Computed values

Crystal & Space group & Method & Result \\
\hline
CuCo2Te4 & Fd-3m & r2SCAN meta-GGA & net spin moment 0.00 μB per atom \\
tetragonal LiRhCuSb & P4/nmm & DFT (PBEsol) & enthalpy of formation -0.32 eV per atom \\